Simulation summary

Q: What does r2SCAN+rVV10 give for tetragonal magnesium platinum oxide (Mg2PtO4) [P4322]?
A: The magnetic moment per atom is 0.00 μB per atom.

Task: estimate the r2SCAN result for Zn2PN3 [Cmc21].
Answer: formation energy from the elements -0.54 eV atom⁻¹

Q: What does time-dependent r2SCAN give for monoclinic nickel iron sulfide (NiFeS4) [P21/c]?
A: The energy loss at the strongest EEL peak by time-dependent density functional theory is 24.0 eV.

Q: What does r2SCAN+D4 give for beta-GaTe?
A: The magnetic moment per atom is 0.00 μB per atom.

Task: estimate the r2SCAN result for a (0 1 1) slab of orthorhombic barium calcium rhodium oxide (BaCa2RhO5) [Immm] (remark: may be polar).
Answer: surface energy γ 1.38 J/m²

Q: What does r2SCAN give for tetragonal Y-Rh-Cu compound Y3Rh2Cu [P4/mmm]?
A: The volumetric mass density is 7.31 g/cm3, the energy relative to the most stable decomposition products is 23 meV/atom, the atomisation energy per atom is 5.18 eV atom⁻¹ and the Fermi-level density of states is 0.61 per eV per atom.

Task: estimate the r2SCAN+rVV10 result for orthorhombic Ca2CdSeS2 [Cmcm].
Answer: mean atomic volume 27.4 Å3/atom

Task: estimate the strained cells' levels (r2SCAN, without spin-orbit coupling) result for orthorhombic copper gold sulfide (CuAuS) [Cmcm].
Answer: conduction-band deformation potential 2.5 eV

Q: What does r2SCAN give for Zr4BN2 [Cmcm]?
A: The formation energy from the elements is -1.35 eV atom⁻¹.

Q: What does HSE06 give for rhombohedral CdAlSbSe [R3m]?
A: The highest principal lattice thermal conductivity at room temperature from the Peierls–Boltzmann equation with the HSE06 hybrid functional is 9.53 W m⁻¹ K⁻¹.

Q: What does Meep, on r2SCAN+U with the gap of HSE06 give for InV3O9 [C2/c]?
A: The wire-grid extinction ratio (ER) at λ = 365 nm is 0.0 dB and the pass-axis transmittance of the wire grid at 365 nm is 96 %.

Q: What does HSE06 give for monoclinic CuAlTeS [Cc]?
A: The calculated band gap is 2.51 eV.